DFT results

Within rev-vdW-DF2, the CH3NH2* fragmentation step giving CH3* + NH2* on a TiN(100) slab with an N/Ti mixed termination (remark: this method missed its lab check) is found to have a barrier height from the adsorbed reactant to the transition state of 2.05 eV and a transition-state energy relative to the gas-phase reactant of 1.03 eV. Within optB88-vdW//rev-vdW-DF2, the formation of Al(N(CH3)2)Cl* and Cl* from Al(N(CH3)2)Cl2* on the Al3Ti(110) surface terminated by aluminum (remark: the same calculation in rev-vdW-DF2 missed its lab check) is found to have a barrier height from the adsorbed reactant to the transition state of 0.26 eV and a transition-state energy relative to the gas-phase reactant of -2.22 eV. Within optB88-vdW//rev-vdW-DF2, AlH(CH2CHCH2)* → Al(CH2CHCH2)* + H* on Al/Rh-terminated RhAl(110) (remark: the same calculation in rev-vdW-DF2 missed its lab check) is found to have a barrier height from the adsorbed reactant to the transition state of 0.03 eV. Within optB88-vdW//rev-vdW-DF2, *Al(CH3)3Cl → *Al(CH3)3 + *Cl on Al3Ta(110) (Al-terminated) (remark: the same calculation in rev-vdW-DF2 missed its lab check; only an estimate, as no saddle converged) is found to have a barrier height from the adsorbed reactant to the transition state of 0.36 eV.